Computed values

Formula & Symmetry & Case & Functional & Remark & Work function [eV] \\
\hline
Nb2WS5Se & Cm & sheet, 1 layer & rVV10 & doubtful & 6.1 \\
ZrTi2Pt3Si3 & P3m1 & (11-20) surface, 4.2 Å film & WC & - & 3.5 \\